Relaxed structures from a DFT study of an In vacancy near the interface of Al2O3 on In0.5Ga0.5As(110)

They can include metastable forms and reference structures, such as a clean host or a free molecule. Learned potentials proposed many of the starting structures, and made any amorphous part.

A periodic cell (Al60As54Ga30H4In23O90, charge -3), relaxed in r2SCAN:
261
Lattice="11.849 0 0 0 12.4576 0 0.4713 -0.3127 30.4117" pbc="T T T"
As 7.36 8.485 0.11
As 1.558 8.261 0.266
As 7.624 4.313 0.409
As 7.832 0.067 0.458
As 1.71 0.16 0.64
Ga 9.576 2.635 0.599
Ga 8.909 10.299 0.631
Ga 8.759 6.583 0.679
Ga 2.833 6.135 0.879
Ga 2.688 10.299 0.903
Ga 2.754 2.261 1.402
H 8.808 0.667 1.487
As 1.327 4.248 1.822
In 0.041 8.216 2.427
In 6.105 8.397 2.398
In 6.136 12.379 2.45
In 6.115 4.281 2.532
As 10.379 6.061 2.453
In 11.745 0.226 2.601
As 4.53 6.343 2.626
As 4.427 10.408 2.608
As 10.416 10.397 2.59
As 4.701 2.078 2.772
As 10.565 2.529 2.861
As 1.863 4.215 4.291
Ga 9.016 6.307 4.481
As 1.687 8.323 4.542
As 7.619 -0.016 4.63
As 1.697 0.055 4.597
Ga 8.96 2.077 4.581
As 7.657 4.212 4.644
Ga 3.166 6.327 4.629
As 7.622 8.362 4.562
Ga 9.011 10.405 4.622
Ga 3.161 2.085 4.703
Ga 3.023 10.416 4.656
In 11.907 4.148 6.333
As 10.352 6.251 6.608
In 0.118 8.31 6.626
In 6.04 8.338 6.642
In 0.114 0.039 6.677
In 6.03 0.007 6.693
As 10.324 2.077 6.686
In 6.046 4.198 6.675
As 4.438 6.263 6.736
As 4.415 10.399 6.711
As 10.383 10.399 6.694
As 4.454 2.109 6.793
As 1.629 4.163 8.58
Ga 3.02 6.227 8.74
Ga 9.027 6.222 8.72
As 1.674 8.316 8.746
As 7.654 8.306 8.732
Ga 9.005 10.401 8.74
As 1.69 0.011 8.782
As 7.637 0.022 8.783
Ga 3.024 2.111 8.803
Ga 9.024 2.098 8.771
As 7.638 4.159 8.776
Ga 3.051 10.386 8.758
In 6.027 4.144 10.84
In 11.968 4.146 10.758
As 4.423 6.213 10.787
As 10.351 6.218 10.845
In 6.042 8.276 10.803
In 11.939 8.315 10.829
As 4.465 10.371 10.787
As 10.32 10.386 10.842
In 6.022 0.022 10.855
In 11.945 -0.001 10.856
As 4.403 2.083 10.884
As 10.345 2.083 10.868
As 1.741 -0.048 12.918
Ga 8.948 2.068 12.917
As 1.74 4.143 12.871
Ga 3.093 6.224 12.852
Ga 8.955 6.201 12.912
As 1.737 8.307 12.875
As 7.569 8.262 12.946
Ga 3.156 10.366 12.865
Ga 8.875 10.395 12.855
As 7.537 0.029 12.999
Ga 3.092 2.048 12.998
As 7.559 4.142 12.973
In 11.838 -0.089 14.861
As 10.448 2.086 14.88
In 11.915 8.331 14.896
As 10.246 10.316 14.865
As 4.53 10.416 14.92
In 12.02 4.145 14.968
As 4.326 6.209 14.994
As 10.383 6.2 14.952
In 5.936 4.124 15.074
In 5.989 8.255 15.075
As 4.406 2.017 15.159
In 6.218 0.021 15.337
Ga 2.554 6.434 16.736
Ga 2.922 10.255 16.752
As 1.554 -0.12 16.947
As 7.87 3.943 16.896
Ga 2.758 1.998 17.04
Ga 8.997 6.12 16.999
Ga 8.942 10.32 16.965
Ga 9.461 1.886 17.128
As 1.279 8.437 17.138
As 7.565 8.172 17.218
As 1.424 4.218 17.294
As 7.839 0.044 17.452
H 3.813 10.261 18.055
H 7.13 3.993 18.207
O 10.622 2.705 18.427
O 3.557 6.611 18.353
O 10.285 9.957 18.387
O 9.963 5.525 18.816
O 3.367 1.452 18.873
Al 11.235 4.294 18.955
O 5.051 4.063 19.129
O 10.436 0.367 19.156
Al 2.098 0.1 19.318
Al 11.05 11.285 19.251
Al 3.857 5.271 19.437
O 5.213 8.987 19.535
O 5.914 11.766 19.548
Al 3.883 7.843 19.583
Al 7.052 8.514 19.721
O 8.75 7.665 19.832
Al 9.759 9.08 19.843
O 0.847 11.102 19.755
Al 11.059 1.745 20.022
Al 4.101 2.633 19.97
O 8.036 9.953 20.027
O 1.061 1.333 20.241
O 2.853 4.036 20.213
Al 9.032 6.03 20.247
Al 4.872 10.624 20.201
O 6.006 2.25 20.344
O 3.205 11.288 20.306
Al 6.298 3.973 20.413
O 2.347 8.394 20.374
O 7.396 5.36 20.53
O 0.884 5.762 20.467
O 4.577 6.51 20.521
Al 6.34 0.565 20.584
O 11.034 3.588 20.648
Al 1.94 10.12 20.678
O 11.257 8.447 20.779
O 10.222 10.691 20.896
Al 0.862 7.41 20.986
O 8.016 0.39 21.174
Al 8.489 11.15 21.189
Al 1.757 4.609 21.477
O 6.775 7.922 21.468
O 3.637 2.058 21.648
Al 5.972 6.307 21.628
Al 1.916 1.749 21.733
O 10.458 1.212 21.754
O 9.925 5.926 21.819
O 5.475 4.486 21.895
O 5.198 10.14 21.934
O 5.351 0.311 21.997
Al 11.238 9.866 22.133
Al 10.371 4.191 22.189
O 1.175 9.83 22.232
Al 8.679 1.464 22.431
O 1.232 3.177 22.451
O 8.906 3.271 22.621
Al 6.596 9.276 22.631
O 7.904 10.516 22.716
O 1.378 0.456 22.8
O 2.697 5.384 22.752
O 0.623 7.07 22.782
Al 5.029 1.869 22.927
Al 11.44 0.417 22.991
Al 10.677 7.133 23.006
Al 4.78 11.496 23.056
O 6.839 2.057 23.242
O 5.224 6.527 23.194
O 10.386 8.845 23.296
Al 4.401 4.932 23.383
O 11.068 11.23 23.395
O 3.146 11.018 23.56
O 11.304 4.367 23.662
Al 2.018 9.696 23.841
Al 2.015 6.574 23.948
O 2.932 8.164 23.918
O 8.957 0.483 23.952
Al 7.7 3.381 24.034
O 4.452 3.282 24.06
O 4.268 0.688 24.181
Al 0.655 2.934 24.233
O 6.176 8.638 24.212
O 6.087 11.415 24.24
Al 2.458 0.229 24.273
O 11.32 1.578 24.311
Al 4.56 7.577 24.426
Al 7.853 11.528 24.396
O 10.122 6.574 24.568
O 6.867 4.696 24.689
Al 10.728 10.062 24.725
O 2.141 2.018 24.803
O 3.644 5.915 24.928
O 0.623 9.475 24.932
O 8.935 10.294 25.141
Al 9.836 1.445 25.229
Al 11.296 5.239 25.232
O 8.837 2.906 25.35
O 0.959 6.28 25.412
Al 3.687 2.56 25.498
Al 5.499 0.065 25.552
O 1.896 11.895 25.67
O 12.152 3.718 25.817
Al 6.565 8.364 25.918
O 7.298 0.038 26.023
O 7.555 6.893 26.108
Al 9.31 6.937 26.103
O 4.885 7.959 26.166
Al 6.819 5.219 26.338
O 4.842 1.542 26.45
O 4.62 11.249 26.484
Al 3.775 5.424 26.641
O 10.917 10.4 26.606
O 2.976 3.802 26.679
O 10.302 5.634 26.733
Al 0.805 9.713 26.741
O 2.589 9.484 26.752
Al 8.865 9.99 26.89
O 10.07 1.416 26.956
O 7.047 9.681 26.98
Al 2.861 11.305 26.978
Al 8.905 2.942 27.179
O 5.349 5.277 27.162
Al 1.2 6.644 27.173
O 9.491 8.313 27.193
Al 1.298 3.532 27.256
O 7.675 4.212 27.504
O 2.913 6.775 27.457
Al 3.744 8.382 27.475
O 12.159 8.101 27.561
Al 7.728 0.178 27.776
Al 5.644 10.538 27.776
O 9.004 11.397 27.941
O 0.751 5.113 28.019
O 1.097 11.063 27.99
O 3.136 0.24 28.161
Al 4.758 1.041 28.196
O 7.841 1.873 28.167
O 0.921 2.09 28.202
O 10.273 3.518 28.236
Al 10.827 5.149 28.348
Al 10.871 11.168 28.293
O 6.079 12.16 28.404
Al 10.96 1.855 28.587
Al 10.675 8.151 28.592
O 4.642 9.387 28.562
Al 1.374 0.285 28.758
Al 6.806 3.208 28.849
O 11.382 0.194 29.017
O 5.271 2.429 29.071
O 10.466 6.546 29.33
O 10.607 9.731 29.357
H 3.909 5.276 29.948

A periodic cell (Al60As54Ga30H4In23O90, net moment 1 μB), relaxed in r2SCAN:
261
Lattice="11.849 0 0 0 12.4576 0 0.4713 -0.3127 30.4117" pbc="T T T"
As 7.352 8.456 0.107
As 1.553 8.396 0.238
As 1.638 4.31 0.299
As 7.555 4.392 0.399
As 1.709 0.235 0.637
Ga 8.993 10.197 0.591
Ga 8.887 6.646 0.707
As 7.926 0.135 0.777
Ga 2.72 10.418 0.933
Ga 2.866 2.357 1.135
Ga 2.726 6.416 1.054
Ga 8.819 2.46 1.186
H 8.731 0.011 2.049
In 6.104 8.417 2.431
As 10.458 6.011 2.456
In 0.059 8.206 2.514
In 5.963 0.063 2.601
In 11.769 0.232 2.641
In 6.039 4.309 2.588
As 10.43 10.394 2.584
As 4.457 6.377 2.725
As 4.416 10.427 2.654
As 4.515 2.207 2.834
As 10.592 2.582 2.788
As 1.556 4.176 4.312
Ga 9.059 6.279 4.504
As 1.668 0.057 4.639
As 1.681 8.29 4.605
As 7.622 8.328 4.574
Ga 8.964 10.408 4.622
As 7.602 0.043 4.666
Ga 9.001 2.135 4.657
As 7.628 4.225 4.664
Ga 2.985 10.406 4.715
Ga 2.953 2.221 4.817
Ga 2.977 6.149 4.757
In 0.139 4.154 6.523
In 6 -0.002 6.745
In 11.913 0.01 6.709
In 6.006 4.153 6.729
As 10.331 6.2 6.658
In 6.005 8.29 6.658
In 11.903 8.287 6.66
As 4.403 10.372 6.739
As 10.324 10.381 6.694
As 4.404 2.074 6.809
As 10.336 2.098 6.756
As 4.404 6.219 6.763
As 1.617 4.11 8.739
Ga 8.98 6.178 8.745
As 1.655 -0.04 8.799
As 7.598 -0.035 8.827
Ga 8.974 2.037 8.826
Ga 3.001 2.055 8.842
As 7.607 4.104 8.813
Ga 3.001 6.174 8.788
As 1.646 8.262 8.751
As 7.605 8.253 8.751
Ga 3.014 10.334 8.794
Ga 8.952 10.342 8.754
As 4.402 6.129 10.82
In 5.998 8.201 10.828
In 11.899 8.228 10.825
As 4.418 10.287 10.836
As 10.289 10.308 10.837
In 5.968 -0.062 10.884
In 11.911 -0.08 10.877
As 4.369 2.001 10.911
As 10.296 1.991 10.947
In 5.992 4.052 10.879
In 11.908 4.066 10.857
As 10.301 6.141 10.863
Ga 8.834 10.294 12.838
As 1.681 4.038 12.945
Ga 3.07 6.102 12.873
Ga 8.894 6.082 12.916
As 1.702 8.179 12.863
As 7.544 8.168 12.95
Ga 3.095 10.241 12.912
As 1.728 12.314 12.924
As 7.479 -0.093 13.03
Ga 3.048 1.971 13.004
Ga 8.893 1.951 13.015
As 7.515 4.024 13.023
In 11.813 8.144 14.804
As 10.25 10.213 14.806
As 10.301 6.031 14.944
In 11.868 12.247 14.879
As 10.404 1.908 15.033
In 11.966 4.013 15.047
As 4.332 6.096 14.993
As 4.403 10.2 15.033
In 5.997 8.126 15.084
In 5.983 -0.132 15.248
As 4.363 1.961 15.162
In 5.967 4.021 15.177
Ga 2.534 6.347 16.676
Ga 2.698 9.954 16.798
Ga 8.975 10.092 16.887
Ga 2.743 1.956 17.037
As 7.925 3.767 17.017
As 1.581 12.212 16.989
As 7.88 -0.15 17.135
Ga 9.025 5.977 17.059
As 1.034 8.192 17.099
As 7.58 8.025 17.224
As 1.452 4.168 17.305
Ga 9.659 1.757 17.411
H 3.482 9.558 18.198
H 7.192 3.883 18.334
O 3.55 6.684 18.251
O 10.327 10.032 18.324
O 10.748 2.868 18.518
O 3.376 1.505 18.867
O 10.009 5.59 18.856
O 10.463 0.521 18.97
O 5.038 4.16 19.064
Al 11.389 4.481 19.1
Al 11.087 11.401 19.133
Al 2.135 0.15 19.326
Al 3.878 5.402 19.391
Al 3.89 8.024 19.373
O 5.939 11.896 19.437
O 5.313 9.103 19.476
Al 7.098 8.583 19.684
O 8.804 7.766 19.828
Al 9.803 9.18 19.795
O 0.837 11.201 19.789
Al 4.095 2.75 19.914
O 8.062 10.052 19.94
Al 11.127 1.864 20.021
O 1.087 1.396 20.236
O 2.859 4.161 20.172
Al 4.951 10.714 20.152
O 3.245 11.3 20.212
O 6.007 2.351 20.298
Al 6.306 4.08 20.326
Al 9.044 6.128 20.25
O 2.328 8.422 20.302
O 0.781 5.771 20.376
O 4.601 6.684 20.399
Al 6.325 0.668 20.529
O 7.404 5.463 20.486
Al 1.958 10.148 20.611
O 11.108 3.664 20.736
O 11.291 8.552 20.726
O 10.246 10.81 20.82
Al 0.853 7.454 20.891
O 8.013 0.471 21.075
Al 8.507 11.231 21.121
Al 1.746 4.678 21.439
O 6.819 8.007 21.427
Al 5.956 6.424 21.535
O 3.657 2.156 21.594
O 10.462 1.238 21.656
Al 1.954 1.825 21.719
O 5.456 4.598 21.801
O 9.922 6.014 21.837
O 5.334 0.38 21.932
O 5.239 10.224 21.889
Al 11.273 9.957 22.062
Al 10.371 4.288 22.208
O 1.215 9.911 22.191
Al 8.67 1.544 22.332
O 1.286 3.251 22.447
O 8.924 3.334 22.607
Al 6.631 9.342 22.585
O 2.705 5.481 22.684
O 0.643 7.119 22.706
O 7.942 10.584 22.652
O 1.419 0.524 22.78
Al 11.474 0.483 22.902
Al 5.035 1.955 22.854
Al 10.709 7.21 23.004
Al 4.801 11.563 23.009
O 5.232 6.624 23.118
O 6.839 2.136 23.163
Al 4.416 5.021 23.3
O 10.447 8.929 23.255
O 11.099 11.31 23.343
O 3.179 11.097 23.574
O 11.329 4.44 23.66
O 8.948 0.551 23.833
Al 2.038 9.768 23.784
Al 2.034 6.655 23.889
O 2.948 8.244 23.899
O 4.473 3.366 23.986
Al 7.678 3.455 23.986
O 4.297 0.79 24.156
O 11.323 1.669 24.202
Al 0.685 3.002 24.194
O 6.222 8.71 24.176
O 6.126 11.506 24.171
Al 2.479 0.301 24.267
Al 7.894 11.574 24.308
Al 4.592 7.66 24.369
O 10.19 6.663 24.593
O 6.844 4.743 24.694
Al 10.768 10.137 24.672
O 2.163 2.084 24.788
O 3.687 5.998 24.868
O 0.676 9.595 24.929
Al 9.808 1.538 25.052
O 8.977 10.375 25.093
Al 11.329 5.292 25.226
O 8.813 2.973 25.313
Al 3.747 2.607 25.421
O 0.994 6.338 25.376
Al 5.562 0.147 25.484
O 1.952 11.995 25.708
O 12.177 3.755 25.8
Al 6.612 8.416 25.878
O 7.355 0.126 25.951
O 7.582 6.929 26.097
Al 9.335 6.953 26.112
O 4.913 8.045 26.119
Al 6.838 5.265 26.343
O 4.879 1.587 26.432
O 4.739 11.299 26.434
O 3.073 3.886 26.597
Al 3.842 5.52 26.571
O 10.899 10.437 26.597
O 10.266 5.573 26.726
Al 0.814 9.817 26.747
O 10.097 1.438 26.758
O 2.607 9.604 26.846
Al 8.963 10.048 26.849
O 7.133 9.727 26.938
Al 3.017 11.367 26.896
Al 8.925 2.97 27.141
Al 1.243 6.714 27.127
Al 1.424 3.613 27.17
O 5.384 5.38 27.197
O 9.527 8.336 27.187
O 2.957 6.846 27.425
O 7.685 4.208 27.503
O 12.2 8.162 27.545
Al 3.796 8.452 27.451
Al 7.772 0.207 27.681
Al 5.742 10.564 27.745
O 0.786 5.164 27.936
O 1.06 2.069 27.977
O 0.931 11.145 28.045
O 9.037 11.455 27.956
Al 11.153 1.849 28.097
O 3.203 0.191 28.173
Al 4.81 1.031 28.162
O 7.947 1.868 28.187
O 10.347 3.429 28.314
Al 10.879 5.123 28.336
Al 10.9 11.261 28.329
O 6.165 -0.267 28.38
O 4.734 9.424 28.531
Al 10.711 8.175 28.56
Al 1.426 0.301 28.749
Al 6.845 3.18 28.828
O 11.323 0.402 29.027
O 5.318 2.401 29.073
O 10.511 6.551 29.298
H 2.966 3.996 29.44
O 10.609 9.761 29.356

A periodic cell (Al60As54Ga30H4In23O90, charge -3), relaxed in r2SCAN:
261
Lattice="11.849 0 0 0 12.4576 0 0.4713 -0.3127 30.4117" pbc="T T T"
As 7.37 8.484 0.143
As 1.653 8.43 0.231
As 1.871 4.361 0.251
As 7.816 0.053 0.44
As 7.619 4.309 0.429
As 1.907 0.341 0.543
Ga 3.395 2.468 0.646
Ga 9.568 2.59 0.574
Ga 8.929 10.298 0.643
Ga 8.792 6.592 0.693
Ga 2.788 10.494 0.878
Ga 2.873 6.476 1.042
H 8.83 0.701 1.408
As 10.472 6.063 2.414
In 0.078 8.262 2.449
In 6.129 8.473 2.446
In 6.159 0.078 2.478
In 0.082 0.337 2.538
As 10.521 10.496 2.523
In 6.172 4.314 2.585
As 4.486 10.515 2.618
As 4.647 2.211 2.692
As 4.564 6.393 2.749
As 10.676 2.608 2.757
As 1.642 4.286 4.255
Ga 9.129 6.356 4.475
As 1.759 0.132 4.592
As 7.72 0.113 4.597
Ga 9.111 2.2 4.563
Ga 3.047 2.298 4.648
As 1.736 8.37 4.551
As 7.722 8.428 4.551
Ga 9.094 10.5 4.571
As 7.736 4.292 4.662
Ga 3.057 6.242 4.736
Ga 3.06 10.479 4.655
In 0.226 4.235 6.459
In 6.088 0.103 6.649
As 10.423 6.295 6.633
In 0.145 8.384 6.624
In 6.108 8.399 6.626
In 0.154 0.123 6.656
As 4.475 2.176 6.707
As 10.411 2.193 6.702
In 6.085 4.249 6.686
As 4.498 6.332 6.745
As 4.489 10.469 6.684
As 10.422 10.483 6.675
As 1.713 4.229 8.688
Ga 9.069 6.289 8.715
As 1.729 8.381 8.731
As 7.699 8.372 8.732
Ga 3.107 10.452 8.732
Ga 9.039 10.469 8.724
As 1.744 0.076 8.757
As 7.669 0.087 8.764
Ga 3.101 2.169 8.773
Ga 9.065 2.155 8.756
As 7.683 4.22 8.778
Ga 3.093 6.298 8.761
In 6.065 0.073 10.844
In 11.992 0.055 10.831
In 6.067 4.196 10.839
In 12.006 4.196 10.806
As 4.474 6.274 10.812
As 10.392 6.273 10.847
In 6.085 8.338 10.801
In 11.983 8.37 10.812
As 4.501 10.427 10.775
As 10.363 10.443 10.825
As 4.449 2.13 10.88
As 10.383 2.133 10.861
Ga 3.182 10.411 12.847
Ga 8.917 10.438 12.844
As 1.767 -0.004 12.908
Ga 8.981 2.108 12.907
As 1.777 4.184 12.906
Ga 8.994 6.248 12.912
Ga 3.124 6.27 12.861
As 7.609 8.309 12.943
As 1.764 8.352 12.873
As 7.575 0.068 12.991
Ga 3.125 2.087 12.993
As 7.597 4.186 12.974
In 11.855 -0.056 14.847
As 10.463 2.117 14.884
In 11.949 8.375 14.902
As 10.267 10.349 14.867
As 4.559 10.454 14.897
In 12.04 4.17 14.983
As 4.352 6.239 15
As 10.417 6.237 14.961
In 5.956 4.15 15.062
In 6.008 8.289 15.056
As 4.426 2.042 15.164
In 6.244 0.055 15.321
Ga 2.566 6.442 16.727
Ga 2.971 10.299 16.742
As 1.558 -0.109 16.94
As 7.877 3.965 16.898
Ga 2.764 2.003 17.043
Ga 9.01 6.139 16.99
Ga 8.938 10.341 16.956
Ga 9.469 1.912 17.131
As 1.332 8.475 17.14
As 7.568 8.189 17.206
As 1.434 4.227 17.308
As 7.841 0.068 17.451
H 3.887 10.359 18.027
H 7.132 4.03 18.209
O 10.639 2.712 18.438
O 3.542 6.588 18.36
O 10.263 9.956 18.39
O 9.961 5.521 18.827
O 3.347 1.432 18.889
Al 11.247 4.308 18.989
O 5.02 4.031 19.139
O 10.404 0.364 19.175
Al 2.07 0.086 19.317
Al 11.017 11.282 19.265
Al 3.824 5.239 19.435
O 5.18 8.952 19.526
Al 3.85 7.811 19.597
O 5.9 11.743 19.566
Al 7.025 8.491 19.707
O 8.721 7.646 19.827
Al 9.727 9.066 19.833
O 0.817 11.093 19.758
Al 11.032 1.743 20.03
Al 4.068 2.611 19.989
O 8.005 9.93 20.03
O 1.03 1.321 20.245
O 2.82 4.014 20.228
Al 9.001 6.011 20.24
Al 4.84 10.594 20.175
O 3.175 11.254 20.301
O 5.97 2.226 20.371
Al 6.27 3.947 20.419
O 0.82 5.719 20.448
O 2.308 8.363 20.383
O 7.366 5.333 20.528
O 4.539 6.476 20.532
Al 6.3 0.542 20.608
O 10.995 3.57 20.672
Al 1.903 10.096 20.679
O 11.228 8.434 20.763
O 10.187 10.678 20.901
Al 0.815 7.377 20.965
O 7.975 0.368 21.198
Al 8.452 11.129 21.191
Al 1.709 4.583 21.48
O 6.747 7.888 21.457
Al 5.94 6.278 21.627
Al 1.874 1.728 21.741
O 3.594 2.035 21.665
O 10.418 1.203 21.775
O 9.877 5.903 21.822
O 5.45 4.459 21.906
O 5.181 10.105 21.915
O 5.298 0.294 22.019
Al 11.204 9.844 22.13
Al 10.307 4.167 22.199
O 1.139 9.824 22.239
Al 8.642 1.443 22.448
O 1.2 3.156 22.471
O 8.842 3.252 22.645
Al 6.573 9.236 22.618
O 2.654 5.379 22.736
O 7.867 10.488 22.718
O 1.327 0.435 22.804
O 0.574 7.041 22.76
Al 4.982 1.852 22.944
Al 11.39 0.392 23.009
Al 10.631 7.107 23.001
Al 4.763 11.443 23.038
O 5.191 6.502 23.194
O 6.783 2.027 23.276
O 10.339 8.819 23.279
Al 4.352 4.912 23.376
O 11.024 11.202 23.401
O 3.128 11.009 23.53
O 11.246 4.33 23.664
Al 1.961 6.566 23.929
O 2.887 8.154 23.911
Al 1.978 9.7 23.855
O 8.909 0.454 23.965
O 4.393 3.267 24.061
Al 7.637 3.353 24.065
O 4.225 0.709 24.247
Al 0.606 2.896 24.242
O 6.138 8.615 24.206
O 6.048 11.405 24.24
Al 2.419 0.198 24.261
O 11.264 1.542 24.343
Al 4.512 7.556 24.412
Al 7.816 11.491 24.395
O 10.069 6.549 24.561
O 6.792 4.648 24.747
Al 10.684 10.023 24.717
O 2.084 1.963 24.824
O 3.596 5.894 24.915
O 0.568 9.414 24.92
O 8.893 10.252 25.135
Al 11.242 5.203 25.229
Al 9.771 1.41 25.255
O 8.771 2.871 25.383
O 0.904 6.256 25.388
Al 3.656 2.49 25.487
Al 5.476 0.051 25.558
O 1.837 11.78 25.602
O 12.107 3.691 25.811
Al 6.519 8.318 25.909
O 7.267 -0.012 26.043
O 7.493 6.843 26.13
Al 9.248 6.892 26.093
O 4.839 7.917 26.155
Al 6.741 5.176 26.394
O 4.864 1.551 26.502
O 4.581 11.226 26.474
Al 3.713 5.381 26.616
O 10.878 10.367 26.599
O 2.933 3.754 26.657
O 10.224 5.583 26.719
O 2.548 9.431 26.722
Al 0.761 9.674 26.724
Al 8.819 9.945 26.88
Al 2.807 11.254 26.942
O 9.948 1.343 26.993
O 7.004 9.635 26.966
Al 1.144 6.612 27.145
Al 8.805 2.893 27.212
Al 1.254 3.496 27.25
O 5.264 5.247 27.22
O 9.446 8.272 27.176
O 2.857 6.727 27.451
Al 3.694 8.334 27.462
O 7.567 4.151 27.567
O 12.118 8.069 27.556
Al 7.699 0.119 27.798
Al 5.602 10.484 27.753
O 0.678 5.089 27.97
O 1.083 11.026 27.962
O 8.962 11.33 27.952
O 3.081 0.224 28.065
O 0.85 2.029 28.141
Al 4.717 0.937 28.194
O 7.708 1.821 28.19
O 10.204 3.472 28.217
Al 10.767 5.103 28.332
Al 10.828 11.124 28.288
O 6.035 12.093 28.414
O 4.601 9.338 28.54
Al 10.908 1.807 28.585
Al 10.625 8.114 28.572
Al 1.339 0.25 28.737
O 11.355 0.14 29.017
Al 6.744 3.138 28.95
O 5.168 2.257 29.296
H 2.945 4.278 29.279
O 10.431 6.512 29.311
O 10.593 9.687 29.347
